Compound, Space group, Case, Theory, Remark, Result
amorphous InGaZnO4, -, "reaction Zn-O + NH3 → Zn-NH2 + H-O of one molecule with one Zn-O bond, at one 1.95 Å bond picked for a low transition state and for a low product, with the attacked Zn bonded to 4 O, and the leaving O to 2 Zn, 1 Ga and 1 In at angles of 90°, 104° and 157° to the bond", transition-state theory on r2SCAN+rVV10, "not checked against measurements; a learned potential made the glass; other bonds change too; may be several orders of magnitude too high; the search is unsure in glasses with a metal; includes the molecule's move from another atom, where it may react more easily; rough, as the saddle's unstable mode wasn't resolved; the attacked bond doesn't fully break; a higher saddle may lie on the way; no tunnelling or back reaction", log10 of the first-order rate constant in s⁻¹ at 25 °C for a molecule adjacent to the bond -0.6
the gas-phase silylation GeCl4 + Si2Cl6 → GeCl3SiCl3 + SiCl4, -, -, PW6B95-D3(BJ)//ωB97X-D3(BJ), not checked against measurements, enthalpy of reaction at 298 K -43.1 kJ mol⁻¹
amorphous In-Ga oxide (In:Ga = 1:2), -, "O atom (bonded to 3 Ga at 1.86 to 1.92 Å), defect-free, quenched sample 6", r2SCAN, such values missed their lab check; a learned potential made the glass, C_Q(¹⁷O) 6.30 MHz; quadrupolar asymmetry parameter ηQ 0.29
bare Ni(111) slab, -, "C atom (in C6H5CoO; bonded to H, 2 C and Co; one of 5 alike) of the adsorbed product of the step CoCp(CO)2 → Co(C5H5)(CO)* + CO*, adsorbed at a surface density of 1.20 × 10¹⁴ per cm²", r2SCAN on r2SCAN+rVV10 geometries, the product may have lower forms, "net Bader charge of the carbon atom in the ground state -0.08 e; Bader charge on C in the core-hole state, including the charge of the hole -1.25 e; Bader electrons gained by the adsorbate upon core-hole creation (overestimates the charge transfer) 0.77; difference between the highest and lowest initial-state C 1s shifts of like atoms 0.15 eV"
OH-terminated α-cristobalite SiO2(101) with 4.9 single Si-OH groups per nm², -, "band of the antisymmetric C-H stretch of CH2 bonded to C and Zn (mixed with the antisymmetric C-H stretch of CH3 bonded to C; one mode per cell) at the reacting site after the step Hf-O-H* + ZnEt2 → Hf-O-ZnEt* + C2H6 (earlier: HfCl4 binds at O-H and loses Cl as HCl, then H2O replaces the grafted group's Cl with OH, releasing HCl (three times)), simulation cell of 1.6 nm²", rev-vdW-DF2, the product may have lower forms, mean length of the bonds involved in the stretch 1.103 angstrom
ZnSe (zinc selenide), -, "nearest-neighbor Li_{Zn}–V_{Se} pair, charge +1, atom: Li with 3 Se at 2.42 Å, part of the defect", r2SCAN ΔSCF, "such values missed their lab check, which had only other elements", "Li 1s core-level binding energy shift relative to substitutional Li on the Zn site in charge state -1 1.38 eV; Li 1s BE shift due to initial-state effects, relative to the Li-on-Zn defect at q = -1 1.24 eV; final-state relaxation contribution to the Li 1s BE shift (reference: Li on the Zn sublattice at charge -1) 0.14 eV"
O solute atom at the [001] symmetric tilt Σ5 (310) grain boundary in face-centred cubic Au, -, "substitutional at the most compressed Au site, one solute per 0.54 nm²", r2SCAN, this method missed its lab check; may depend strongly on the coverage; the solute relaxes over 1 Å off that site, segregation energy with respect to the interstitial solute in bulk Au (negative if bound) -0.24 eV
gaseous NbCl5(AsH3), -, name: (arsine)pentachloroniobium, binary-encounter-Bethe (BEB) theory on G0W0 levels//ωB97X-D3(BJ), not checked against measurements, total EI cross section (12 eV) 0.703 Å²; total EI cross section (15 eV) 4.36 Å²; total EI cross section (20 eV) 11.4 Å²; total EI cross section (30 eV) 20.2 Å²; total EI cross section (50 eV) 26.5 Å²; total EI cross section (70 eV) 27.3 Å²
bare m-ZrO2(-111) surface, -, "Si atom (bonded to 3 Cl and Si, and to O of the surface) of intact adsorbed Si2Cl6, adsorbed at a surface density of 0.75 × 10¹⁴ per cm²", r2SCAN ΔSCF on r2SCAN+rVV10 geometries, "not checked against measurements; at best metastable, as a reacted form is lower", Si 2p3/2 binding energy shift relative to Si bonded to 3 Cl and Si in gas-phase Si2Cl6 -1.63 eV; Si 2p3/2 BE shift due to initial-state effects (ref. Si bound to 3 Cl and Si in Si2Cl6 vapour) -0.38 eV; final-state contribution to the Si 2p3/2 core-level shift relative to Si bonded to 3 Cl and Si in gas-phase Si2Cl6 -1.25 eV
ZrC (zirconium carbide), "Fm-3m, cubic", interstitial Li diffusion, optB86b-vdW on r2SCAN geometries, not checked against measurements, "3D migration barrier 1.45 eV; formation energy of the highest transition state for Li migration, referenced to bulk Li 4.64 eV"
ring-opening of surface-bound cyclo[CCHCHCHCH] into CHCHCHCCH* on the cobalt/silicon-terminated (110) facet of CoSi2, -, -, harmonic transition-state theory on rev-vdW-DF2, this method missed its lab check on barriers; the saddle is mainly another motion than the bond's breaking, log₁₀ of the forward rate constant kf (s⁻¹) at 200 °C 1.6; log₁₀ of the forward rate constant kf (s⁻¹) at 300 °C 3.6; log₁₀ of the forward rate constant kf (s⁻¹) at 400 °C 5.0; common logarithm of the rate constant of the back reaction in s⁻¹ at 300 °C -0.1
Al(CH3CH(CH2)CH3)2(Cp)* → Al(CH3CH(CH2)CH3)2* + (Cp)* on the Al/Co-terminated CoAl(110) surface, -, -, RPBE//rev-vdW-DF2, "an adsorbate's ring lies on the surface, and has nearly left its metal; the barrier may be too low, as DFT didn't follow the whole path", activation energy from the adsorbed reactant 0.07 eV